Calculated properties

* dried a-SiO2 with strained, exposed Si and 1.4 × 10¹⁴ free OH groups per cm², band of the bend of OH bonded to Si (one mode per cell) at the reacting site before the step O-H* + SiMe3(NMe2) → O-SiMe3* + HNMe2, cell area 1.5 nm²: r2SCAN+rVV10 (remark: such values missed their lab check in r2SCAN+rVV10; one small patch, and a learned potential made the glass) harmonic wavenumber 854 cm-1